Simulation summary

HISS gives an extra carbon atom in an interstitial position near the SiO2/SiC(11-20) boundary (4H polytype) (6.3 Å into the 4H-SiC from interface 2, bonded to 1 C + 2 Si at charge +2, bonded to 1 C + 3 Si at charge -2) (remark: one site in one model; shallow levels aren't counted) an equilibrium charge state for E_F = E_VBM of 4H-SiC of 2 e and a q at E_F = E_CBM (4H-SiC) of -2 e. r2SCAN meta-GGA gives an extra oxygen atom in an interstitial position near the Al2O3/SiC(0001) boundary (4H polytype) (0.5 Å into the amorphous Al2O3 from interface 2, the C face, (000-1), of 4H-SiC against Al2O3, bonded to 3 Al at charge 0, bonded to 4 Al at charge -2) (remark: one site in one model; shallow levels aren't counted; includes a wider rearrangement of the stack; the defect moves or rebonds away from this site; its depth differs with its charge) an equilibrium charge state for E_F = E_VBM of 4H-SiC of 0.00 e and a q at E_F = E_CBM (4H-SiC) of -2 e.